Computed values

isolated slab with 6 metal-atom layers built from bulk antipolar Pbca Hf0.5Zr0.5O2 in the (010) orientation, indexed on a 10.0 × 5.2 × 5.1 Å cell, Hf and Zr in alternate planes, with 2 HF taken up on each face per 51 Å² cell; r2SCAN on r2SCAN+rVV10 geometries (remark: not checked against measurements); surface energy σ (mean of both faces, relative to the crystal and free HF at 0 K): 0.11 J/m²; ΔE vs. bulk m-phase (P21/c) and free HF at 0 K: 70.6 meV per cation; polymorph energy of the bulk from which the slab was cut, measured from the monoclinic (P21/c) bulk: 40.9 meV per cation